According to r2SCAN on HSE06 geometries, a P$_\text{Ge}$-V$_\text{Ge}$ pair in Ge (at the measured lattice, charge -2, spin 1/2, about Cs symmetry, nucleus: P with 3 Ge at 2.38 Å, part of the defect, 3.62 Å from the atom with the most spin) (remark: probably depends on the cell's size; sensitive to the k-mesh; the isotropic part lacks core polarization) has an isotropic ³¹P hyperfine coupling a of 1.83 MHz and an axial ³¹P hyperfine coupling b (A∥ = a + 2b) of 0.74 MHz.